Simulation summary

1. H2Al2SO3, isolated sheet: PET-OMat-S (machine-learned potential) (remark: doubtful: the cell and its end members may not have kept one structure) mixing energy relative to isostructural HAlO2 and HAlS2 sheets 22.49 meV atom⁻¹